gas-phase oxidative addition of HBr to Pt(CH3)2(CO)2 to form PtH(CH3)2Br(CO)2 by ωB97X-D3(BJ) (remark: the path may end in a higher isomer of the product) → q_Hirshfeld(Pt) in the product 0.41 e
niobium (space group Im-3m), substitutional Sc (Nb site) at the mixed-character 1/2⟨111⟩ dislocation with 71° between line and Burgers vector, dislocation with b = 1/2⟨111⟩ lying along ⟨111⟩ in the (110) slip plane, defect–image distance 8.5 Å along the line by PBEsol → Sc nearest-neighbour distance at the dislocation core 2.87 Å, q_Löwdin(Sc) at the dislocation core 0.36 e, separation between the most favourable binding site and the centre of the dislocation core 2.3 Å, percentage excess in Voronoi volume at its preferred site in the pristine core 10.0 %
monoclinic HfO2 (space group P21/c), W on Hf's site next to interstitial H, net spin 1 μB at charge 0 and 2 μB at charge -1 by r2SCAN + one-dimensional multiphonon theory with HSE06 coupling (remark: from an extrapolated curve; other routes probably dominate; such values missed their lab check badly, and real capture can be far faster) → σn(T = 300 K) for direct multiphonon capture of an electron at a defect of charge 0 3.7e-18 cm²
wurtzite gallium nitride, Mn replacing Ga complexed with As replacing N, charge -1, spin 5/2, about C3v symmetry, nucleus: Ga with 4 N at 1.90 to 1.99 Å, 2.84 Å from the atom with the most spin, mean of 3 alike by HSE06 (remark: the isotropic part lacks core polarization) → ⁶⁹Ga principal hyperfine coupling constant (smallest in magnitude) 0.42 MHz, gallium-69 hyperfine parameter along the principal axis of second-strongest coupling 1.43 MHz, principal value of A(⁶⁹Ga) with the greatest magnitude 2.44 MHz
ligand-exchange intermediate for Ni(CH3)Cl(g) + Al(CH3)3(g) → Ni(CH3)2(g) + Al(CH3)2Cl(g), S = 1, with both the original and the newly formed bonds by ωB97M-V//ωB97X-D3(BJ) (remark: not checked against measurements) → enthalpy change from the free reactants at 298 K -122.8 kJ/mol
the aqueous reaction NH2OH + SiH(OH)(GeH3)2 → SiH(OH)(GeH3)(ONH2) + GeH4, undissociated molecules at 1 mol/L in pure water, no explicit solvent by PBE0-D3(BJ)/SMD//B3LYP-D4 (remark: checked against only a few measurements) → ΔrG(25 °C) -66.9 kJ/mol
amorphous In-Ga-Zn-O (In:Ga:Zn = 2:1:2), O atom (bonded to 1 In, 1 Ga and 1 Zn; 3.55 Å from the defect) at an O vacancy (charge +2; the missing O was bonded to 3 In and 1 Zn; nearest metals Zn at 2.0 Å, In at 2.2 Å, In at 2.6 Å, Zn at 2.8 Å and In at 3.2 Å) by LAK on r2SCAN geometries (remark: such values missed their lab check; a learned potential made the glass) → ¹⁷O NMR quadrupolar coupling parameter C_Q 4.08 MHz
reaction Co(iPr-amd)2(g) + CH3OH(g) → Co(s) + 2 HiPr-amd(g) + HCHO(g), HiPr-amd: N,N'-diisopropylacetamidine, iPr-amd: N,N'-diisopropylacetamidinate by optB88-vdW//rev-vdW-DF2 (remark: this method missed its lab check, putting depositions too far uphill) → reaction energy without zero-point or thermal corrections -0.51 eV, ΔrG at 200 °C, pi = 1 bar for every gas -1.51 eV, ΔrG at 300 °C, pi = 1 bar for every gas -1.70 eV, ΔrG at 400 °C, pi = 1 bar for every gas -1.89 eV
cubic zinc sulfide, interstitial Be (Be_i) diffusion, path: the lowest for long-range travel, charge +2 by HSE06 (remark: not checked against measurements) → Em 1.38 eV, migration volume ΔVm = ∂Em/∂P 0.7 Å³, strain derivative of the migration barrier for biaxial strain in the (001) plane (tensile positive), minimum over orientations -11 meV/%, biaxial strain sensitivity of the activation energy for migration, (001) plane, tension positive, signed maximum over orientations 6 meV/%, smallest signed change in migration barrier per unit tensile strain over all orientations, uniaxial stress along [110] -27 meV/%, (∂Em/∂ε)_max over orientations, uniaxial stress along [110], tension positive 24 meV/%
amorphous Ga-Zn oxide (Ga:Zn = 1:2), Zn atom (bonded to 3 O and 1 H; to 4 O without the defect; 2.12 Å from the defect) at an O vacancy holding one H (charge +1; as H on metal; the missing O was bonded to 1 Ga and 3 Zn; nearest metals Ga at 1.7 Å, Zn at 2.2 Å, Zn at 2.3 Å, Zn at 2.6 Å and Zn at 3.4 Å) by LAK on r2SCAN geometries (remark: such values missed their lab check; a learned potential made the glass) → nuclear quadrupole coupling constant C_Q of ⁶⁷Zn 43.5 MHz
Cu1 Pd1 (space group Pm-3m), (110)[1-11] shear loading, all other σij = 0 by r2SCAN (remark: past the first instability in r2SCAN) → d_min(Cu–Cu) at peak stress (neighbor pairs of the unstrained lattice) 2.84 Å, d_max(Cu–Cu) at peak stress over the neighbour pairs of the undeformed lattice 3.23 Å, d_min(Pd–Pd) at peak stress (neighbor pairs of the unstrained lattice) 2.84 Å, d_max(Pd–Pd) at peak stress over the neighbour pairs of the undeformed lattice 3.23 Å, shortest Cu–Pd bond length at peak stress among bonds present in the unstrained crystal 2.58 Å, max. Cu-Pd interatomic distance at max. stress (zero-strain neighbor list) 2.60 Å
hydroxylated α-cristobalite SiO2(101) (single silanols, 4.9 OH/nm²), band of the bend of OH bonded to Hf and Si (one mode per cell) at the reacting site after the step Hf-O-H* + ZnEt2 → Hf-O-ZnEt* + C2H6 (earlier: HfCl4 binds at O-H and loses Cl as HCl, then H2O replaces the grafted group's Cl with OH, releasing HCl (three times)), computational cell 1.6 nm² in area by PBEsol (remark: such values missed their lab check in r2SCAN+rVV10; another conformer than in r2SCAN+rVV10; the product may have lower forms) → vibrational frequency in the harmonic approximation 936 cm⁻¹
divanadium nitride (space group P-31m), vacancy-assisted Zr migration, on the V sublattice, in a pair with one V vacancy by PBEsol on r2SCAN geometries (remark: not checked against measurements) → Eb(solute–vacancy), with Eb > 0 for attraction 0.31 eV
8-formula-unit perovskite BaZrO3 cell containing 2 Ga in place of Zr and 1 vacant O site, lowest-energy supercell configuration found, free of stress, orthorhombic Amm2, pseudocubic cell edges a ≤ b ≤ c, single domain at 0 K, clamped cell by r2SCAN+rVV10 with PBEsol's Born charges and ε∞ (remark: this method missed its lab check; its symmetry isn't settled) → mean static relative permittivity 39.1, static dielectric constant along a 37.3, zero-frequency dielectric constant for E ∥ b 37.3, static permittivity εc 42.6
tungsten (space group Pm-3n), interstitial S (S_i) diffusion, p(H2S) = p(H2) = 1 bar, assuming a dilute solution and no compound formation by PBEsol + harmonic transition-state theory on rescaled r2SCAN geometries and vibrations (remark: not checked against measurements) → log10 permeability in atoms/(m·s) at 100 °C -42.2, log10 permeability in atoms/(m·s) at 400 °C -14.6, log10 permeability in atoms/(m·s) at 800 °C -1.7
amorphous In-Ga-Zn-O (In:Ga:Zn = 1:3:6), O atom (bonded to 4 Zn; 3.26 Å from the defect) at an O vacancy holding one H (charge +1; as H on metal; the missing O was bonded to 1 Ga and 3 Zn; nearest metals Zn at 1.8 Å, Zn at 1.8 Å, Zn at 2.7 Å, Zn at 2.9 Å and Ga at 2.9 Å) by HSE06 on r2SCAN geometries (remark: such values missed their lab check; a learned potential made the glass; includes a lasting rearrangement of the glass) → ¹⁷O NMR quadrupolar coupling parameter C_Q -1.52 MHz